[HSEsol] Ba2LuBO2N2 (space group C2/m): theoretical band gap = 4.02 eV